Calculations on neutral Co<sub>Al</sub> in cubic Co<sub>2</sub>AlSi in Fm-3m (32-atom cell, from the pure elements) with r²SCAN yield an energy of formation of 1.08 eV.
With r²SCAN+SOC, we obtain for neutral v<sub>La</sub> in tetragonal La<sub>4</sub>Pt in I4/m (25-atom cell, Pt-rich) (remark: doubtful: it includes the strain energy of another functional's geometry) an energy of formation of 0.30 eV.
Calculations on a neutral Nb-on-V antisite (next to 8 V) in NbV5Mo2 in I4/mmm (32-atom cell, from the pure elements) with HSE06 (remark: doubtful: it includes the strain energy of another functional's geometry) yield an energy of formation of -0.05 eV.
Calculations on a neutral H interstitial in LiH2SeI in Pmma (40-atom cell, from the pure elements) with r²SCAN yield an energy of formation of 1.23 eV.
Calculations on neutral v<sub>Pd</sub> in tetragonal Zr<sub>3</sub>Pd<sub>2</sub>In in P4/mmm (24-atom cell, from the pure elements) with PBEsol yield an energy of formation of 2.48 eV.
With PBEsol, we obtain for neutral He<sub>i</sub> in rhombohedral Pd<sub>3</sub>SbO<sub>8</sub> in R-3m (24-atom cell, from the pure elements) an energy of formation of 0.38 eV.
Calculations on neutral v<sub>Sb</sub> (site 1 of 2) in a sheet of Sb<sub>3</sub>Se<sub>4</sub> (28-atom cell, Sb-rich) with HSE06 (remark: doubtful: it includes the strain energy of another functional's geometry) yield an energy of formation of -1.29 eV.
With PBEsol, we obtain for neutral Pd<sub>Ge</sub> in trigonal Ca<sub>3</sub>PdGa<sub>3</sub>Ge<sub>2</sub> in P31m (54-atom cell, from the pure elements) an energy of formation of -0.21 eV.
With PBEsol, we obtain for a neutral Pd vacancy (site 5 of 5) in MgSc3Pd12 in P4/mmm (32-atom cell, from the pure elements) an energy of formation of 1.61 eV.
Calculations on neutral Zn<sub>i</sub> in monoclinic Y<sub>6</sub>ZnSe<sub>5</sub> in C2/m (36-atom cell, from the pure elements) with PET-OMat-S (machine-learned potential) yield an energy of formation of 2.55 eV.
Calculations on neutral Pd<sub>La</sub> in tetragonal La<sub>2</sub>Ir<sub>3</sub>PdAl<sub>4</sub> in P-4m2 (40-atom cell, from the pure elements) with PET-MAD-S 1.6 (machine-learned potential) yield an energy of formation of 3.01 eV.
Calculations on neutral v<sub>Pt</sub> in cubic CuPtSb in F-43m (24-atom cell, from the pure elements) with r²SCAN yield an energy of formation of 1.32 eV.
With HSE06, we obtain for neutral Cr<sub>Fe</sub> in xieite (iron(II) chromite) (42-atom cell, from the pure elements) (remark: doubtful: it includes the strain energy of another functional's geometry) an energy of formation of -0.64 eV.
Calculations on a neutral V-on-Ge antisite (next to 5 Ge, 3 Mo and 2 V) in V2MoGe6 in C222 (36-atom cell, from the pure elements) with PET-OMat-S (machine-learned potential) yield an energy of formation of 0.57 eV.
With r²SCAN, we obtain for neutral v<sub>Se</sub> in rhombohedral Pd<sub>3</sub>Se<sub>2</sub> in R32 (45-atom cell, Pd-rich) an energy of formation of 1.95 eV.
Calculations on neutral v<sub>Zn</sub> (site 3 of 3) in orthorhombic LaZn<sub>4</sub> in Cmcm (30-atom cell, Zn-rich) with BEEF-vdW (remark: doubtful: it includes the strain energy of another functional's geometry) yield an energy of formation of 1.02 eV.